Task: estimate the DFT-HSE06 result for a 2D sheet of Sb$_{2}$Se$_{2}$Te.
Answer: calculated widest gap in the density of states around E$_{F}$ 1.194 eV and calculated HOMO-LUMO gap 1.194 eV